DFT results

crystal & system & method & remark & result \\
\hline
clean Cu(111) surface & reaction Ru(EtCp)2 → C14H17Ru* + H* (by C-H scission; Ru(EtCp)2 = bis(ethylcyclopentadienyl)ruthenium) at a full inhibitor layer of 3-hexyne (bound by hexyne → C6H9* + ½ H2; 2.7 per nm²), lateral cell area 1.48 nm², under 10 Pa of gas & transition-state theory on rev-vdW-DF2//r2SCAN+rVV10 & not checked against measurements; an unconfirmed saddle; assumes that the H is carried off; the inhibitors move aside, over an unknown barrier; with estimated vibrations & log10 of net reaction events per site per second at 150 °C, disregarding competing reactions -14.5; log10 of net reaction events per site per second at 250 °C, disregarding competing reactions -11.8; log10 of net reaction events per site per second at 350 °C, disregarding competing reactions -10.0 \\
bare W(110) & reaction [C4H10O3P]H* + Hf(OtBu)4 → [C4H10O3P]Hf(OtBu)3* + tBuOH (Hf(OtBu)4 = tetrakis(tert-butoxo)hafnium) at a full inhibitor layer of butylphosphonic acid (bound by BuPO3H2 → PC4H10O3* + ½ H2; 5.4 per nm²), less one molecule per cell,, 1.48 nm² cell, gas at 10 Pa & transition-state theory on r2SCAN+rVV10 & not checked against measurements; a higher saddle may lie on the way; a product has no bond to the surface, and might desorb; an inhibitor lifts off the surface, over an unknown barrier; an unconfirmed saddle; the reference layer relaxed to a lower form; with estimated vibrations & log10 of net reaction events per site per second at 150 °C, disregarding competing reactions -11.5; log10 of net reaction events per site per second at 250 °C, disregarding competing reactions -10.8; log10 of net reaction events per site per second at 350 °C, disregarding competing reactions -10.2 \\
a-InGaZnO4 with an OH site density of 6.9 sites/nm² & reaction O-H* + Hf(NMe2)4 → O-Hf(NMe2)3* + HNMe2 (Hf(NMe2)4 = tetrakis(dimethylamido)hafnium) at a full inhibitor layer of (dimethylamino)trimethylsilane (bound by SiMe3(NMe2) + H* → SiC3H9* + C2H7N; 3.4 per nm²), lateral cell area 1.16 nm², under 10 Pa of gas & transition-state theory on optB88-vdW//r2SCAN+rVV10 & not checked against measurements; a surface atom is drawn up, over an unknown barrier; an unconfirmed saddle; one patch of a glass that a learned potential made; the slab has a lower form; with estimated vibrations & log10 of net reaction events per site per second at 150 °C, disregarding competing reactions -26.8; log10 of net reaction events per site per second at 250 °C, disregarding competing reactions -22.8; log10 of net reaction events per site per second at 350 °C, disregarding competing reactions -20.0 \\
a-TiO2 with an OH site density of 4.1 sites/nm² & reaction O-H* + Hf(NMe2)4 → O-Hf(NMe2)3* + HNMe2 (Hf(NMe2)4 = tetrakis(dimethylamido)hafnium) at a full inhibitor layer of bis(dimethylamino)dimethylsilane (bound by SiMe2(NMe2)2 + H* → SiC4H12N* + C2H7N; 2.0 per nm²), lateral cell area 1.46 nm², under 10 Pa of gas & transition-state theory on optB88-vdW//r2SCAN+rVV10 & not checked against measurements; from a constrained structure, not a true saddle; one patch of a glass that a learned potential made; the true top may be higher; with estimated vibrations & log10 of net reaction events per site per second at 150 °C, disregarding competing reactions -1.5; log10 of net reaction events per site per second at 250 °C, disregarding competing reactions -2.3; log10 of net reaction events per site per second at 350 °C, disregarding competing reactions -2.9 \\
a-SiO2 with an OH site density of 4.1 sites/nm² & reaction O-H* + Mo(PhEt)2 → O-Mo(PhEt)(PhEt·H)* (Mo(PhEt)2 = bis(ethylbenzene)molybdenum) at a full inhibitor layer of bis(dimethylamino)dimethylsilane (bound by SiMe2(NMe2)2 + H* → SiC4H12N* + C2H7N; 2.1 per nm²), less one molecule per cell,, lateral cell area 1.45 nm², under 10 Pa of gas & transition-state theory on ωB97M-V//r2SCAN+rVV10 & not checked against measurements; a lower path may exist; a spectator ligand has slipped on or left its metal; an unconfirmed saddle; one patch of a glass that a learned potential made; the reference layer relaxed to a lower form; the slab has a lower form; with estimated vibrations & log10 of net reaction events per site per second at 150 °C, disregarding competing reactions -23.1; log10 of net reaction events per site per second at 250 °C, disregarding competing reactions -19.1; log10 of net reaction events per site per second at 350 °C, disregarding competing reactions -16.3 \\
amorphous Si3N4, surface groups: 4.3 NH2/nm² + 4.3 NH/nm² & reaction [C6H4N3]* + Ru(tmm)(CO)3 → [C6H4N3]Ru(tmm)(CO)2* + CO (Ru(tmm)(CO)3 = tricarbonyl(trimethylenemethane)ruthenium) at a full inhibitor layer of benzotriazole (bound by benzotriazole + NH2* → C6H4N3* + NH3; 3.4 per nm²), lateral cell area 1.16 nm², under 10 Pa of gas & transition-state theory on r2SCAN+rVV10 & not checked against measurements; from a constrained structure, not a true saddle; its edge-sharing tetrahedra may be unusually reactive; one patch of a glass that a learned potential made; the final products' energy is unknown; the slab has a lower form; with estimated vibrations & log10 of net reaction events per site per second at 150 °C, disregarding competing reactions -41.5; log10 of net reaction events per site per second at 250 °C, disregarding competing reactions -33.6; log10 of net reaction events per site per second at 350 °C, disregarding competing reactions -28.2 \\
amorphous Al2O3 with 7.2 OH per nm² & reaction [C4H9O3P]H* + HfCl4 → [C4H9O3P]HfCl3* + HCl at a full inhibitor layer of butylphosphonic acid (bound by BuPO3H2 + OH* → PC4H10O3* + H2O; 5.4 per nm²), less one molecule per cell,, 1.11 nm² cell, gas at 10 Pa & transition-state theory on ωB97M-V//r2SCAN+rVV10 & not checked against measurements; a chelated product may be lower; one patch of a glass that a learned potential made; the reference layer relaxed to a lower form; the slab has a lower form; with estimated vibrations & log10 of net reaction events per site per second at 150 °C, disregarding competing reactions 2.0; log10 of net reaction events per site per second at 250 °C, disregarding competing reactions 1.5; log10 of net reaction events per site per second at 350 °C, disregarding competing reactions 1.2 \\
Cu2O(100) with 5.6 bridging OH per nm² (a model of copper's native oxide) & reaction O-H* + Ru(tmm)(CO)3 → O-Ru(CO)3(tmm·H)* (Ru(tmm)(CO)3 = tricarbonyl(trimethylenemethane)ruthenium) at a full inhibitor layer of butanethiol (bound by BuSH + OH* → C4H9S* + H2O; 5.6 per nm²), less one molecule per cell,, 1.43 nm² cell, gas at 10 Pa & transition-state theory on optB88-vdW//r2SCAN+rVV10 & not checked against measurements; from a constrained structure, not a true saddle; the final products' energy is unknown; with estimated vibrations & log10 of net reaction events per site per second at 150 °C, disregarding competing reactions -49.3; log10 of net reaction events per site per second at 250 °C, disregarding competing reactions -40.0; log10 of net reaction events per site per second at 350 °C, disregarding competing reactions -33.7 \\
amorphous HfO2 with 6.7 OH per nm² & reaction O-H* + Hf(MeCp)2Me(OMe) → O-Hf(MeCp)2Me* + MeOH (Hf(MeCp)2Me(OMe) = methoxo(methyl)bis(methylcyclopentadienyl)hafnium) at a full inhibitor layer of bis(dimethylamino)dimethylsilane (bound by SiMe2(NMe2)2 + H* → SiC4H12N* + C2H7N; 1.7 per nm²), less one molecule per cell,, 1.19 nm² cell, gas at 10 Pa & transition-state theory on r2SCAN+rVV10 & not checked against measurements; a spectator ligand has slipped on or left its metal; one patch of a glass that a learned potential made; with estimated vibrations & log10 of net reaction events per site per second at 150 °C, disregarding competing reactions -2.5; log10 of net reaction events per site per second at 250 °C, disregarding competing reactions -2.4; log10 of net reaction events per site per second at 350 °C, disregarding competing reactions -2.8 \\
amorphous MoO3, OH coverage 4.1 nm⁻² (native MoOx model) & reaction O-H* + MoO2Cl2 → O-MoO2Cl* + HCl at a full inhibitor layer of aniline (bound by aniline + OH* → C6H6N* + H2O; 2.7 per nm²), less one molecule per cell,, lateral cell area 1.46 nm², under 10 Pa of gas & transition-state theory on optB88-vdW//r2SCAN+rVV10 & not checked against measurements; a structure isn't fully relaxed; from a constrained structure, not a true saddle; one patch of a glass that a learned potential made; with estimated vibrations & log10 of net reaction events per site per second at 250 °C, disregarding competing reactions 2.1; log10 of net reaction events per site per second at 400 °C, disregarding competing reactions 1.6; log10 of net reaction events per site per second at 550 °C, disregarding competing reactions 1.3 \\
clean (100) surface of TiN & reaction [C5H7O2]* + Ru(tmm)(CO)3 → [C5H7O2]Ru(tmm)(CO)2* + CO (Ru(tmm)(CO)3 = tricarbonyl(trimethylenemethane)ruthenium) at a full inhibitor layer of acetylacetone (enol) (bound by Hacac → C5H7O2* + ½ H2; 3.4 per nm²), less one molecule per cell,, lateral cell area 1.78 nm², under 10 Pa of gas & transition-state theory on rev-vdW-DF2//r2SCAN+rVV10 & not checked against measurements; a structure isn't fully relaxed; from a constrained structure, not a true saddle; its electronic state is in doubt; the final products' energy is unknown; with estimated vibrations & log10 of net reaction events per site per second at 150 °C, disregarding competing reactions -30.7; log10 of net reaction events per site per second at 250 °C, disregarding competing reactions -25.3; log10 of net reaction events per site per second at 350 °C, disregarding competing reactions -21.7 \\
clean Ru(0001) surface & reaction Ru(tmm)(CO)3 → Ru(tmm)(CO)2* + CO* (Ru(tmm)(CO)3 = tricarbonyl(trimethylenemethane)ruthenium) at a full inhibitor layer of N,N-dimethylaniline (bound by PhNMe2 → C8H10N* + ½ H2; 1.9 per nm²), lateral cell area 1.57 nm², under 10 Pa of gas & transition-state theory on rev-vdW-DF2//r2SCAN+rVV10 & not checked against measurements; from a constrained structure, not a true saddle; the inhibitors move aside, over an unknown barrier; the top may be a constrained point on the way into the layer; with estimated vibrations & log10 of net reaction events per site per second at 150 °C, disregarding competing reactions -12.6; log10 of net reaction events per site per second at 250 °C, disregarding competing reactions -10.4; log10 of net reaction events per site per second at 350 °C, disregarding competing reactions -8.9 \\
bare cubic TaN(100), distorted & reaction MoO2Cl2 → MoO2Cl* + Cl*, lateral cell area 1.54 nm², under 10 Pa of gas & transition-state theory on optB88-vdW//r2SCAN+rVV10 & r2SCAN+rVV10 missed its lab check on sticking probabilities; a higher saddle may lie on the way; a structure isn't fully relaxed; its electronic state is in doubt; the ideal slab's distortion is peculiar to this cell; the product can fall back, so it assumes a further step that takes 1 s; the product is barely a minimum; the saddle may be that of another motion & log10 of net reaction events per site per second at 150 °C, disregarding competing reactions -10.3; log10 of net reaction events per site per second at 250 °C, disregarding competing reactions -8.2; log10 of net reaction events per site per second at 350 °C, disregarding competing reactions -6.9; log10 of net reaction events per site per second at 450 °C, disregarding competing reactions -5.9 \\
wurtzite-type CoO(0001) surface with a bridging OH coverage of 5.7 nm⁻² (model of the native oxide of Co) & reaction O-H* + hexyne → O-(hexyne·H)* (hexyne = 3-hexyne), lateral cell area 1.40 nm², under 10 Pa of gas & transition-state theory on r2SCAN+rVV10 & this method missed its lab check on sticking probabilities; a lower path may exist & log10 of net reaction events per site per second at 150 °C, disregarding competing reactions -6.5; log10 of net reaction events per site per second at 250 °C, disregarding competing reactions -5.5; log10 of net reaction events per site per second at 350 °C, disregarding competing reactions -4.9; log10 of net reaction events per site per second at 450 °C, disregarding competing reactions -4.4 \\
clean Mo(110) surface & reaction triazole → C2H3N3* (with its ring open; triazole = 1,2,4-triazole), lateral cell area 1.12 nm², under 10 Pa of gas & transition-state theory on r2SCAN+rVV10 & this method missed its lab check on sticking probabilities & log10 of net reaction events per site per second at 150 °C, disregarding competing reactions 4.5; log10 of net reaction events per site per second at 250 °C, disregarding competing reactions 4.4; log10 of net reaction events per site per second at 350 °C, disregarding competing reactions 4.4; log10 of net reaction events per site per second at 450 °C, disregarding competing reactions 4.4 \\
Si(100) (2×1) reconstructed surface with every dimer atom capped by one H & reaction Si-H* + MoO2Cl2 → Si-MoO2Cl* + HCl at a full inhibitor layer of butylphosphonic acid (bound by BuPO3H2 + H* → PC4H10O3* + H2; 5.1 per nm²), less one molecule per cell,, lateral cell area 1.18 nm², under 10 Pa of gas & transition-state theory on rev-vdW-DF2//r2SCAN+rVV10 & not checked against measurements; a higher saddle may lie on the way; from a constrained structure, not a true saddle; the separated products may be too high; the true top may be higher; with estimated vibrations & log10 of net reaction events per site per second at 250 °C, disregarding competing reactions -21.2; log10 of net reaction events per site per second at 400 °C, disregarding competing reactions -16.3; log10 of net reaction events per site per second at 550 °C, disregarding competing reactions -13.2 \\
2×1 reconstruction of the Si0.5Ge0.5 (100) surface terminated with one hydrogen per dimerized atom & reaction Si-H* + AsH3 → Si-AsH2* + H2, lateral cell area 1.22 nm², under 10 Pa of gas & transition-state theory on ωB97M-V//r2SCAN+rVV10 & r2SCAN+rVV10 missed its lab check on sticking probabilities; one random arrangement of the alloy; with estimated vibrations & log10 of net reaction events per site per second at 150 °C, disregarding competing reactions -24.2; log10 of net reaction events per site per second at 250 °C, disregarding competing reactions -19.2; log10 of net reaction events per site per second at 350 °C, disregarding competing reactions -15.8; log10 of net reaction events per site per second at 450 °C, disregarding competing reactions -13.4 \\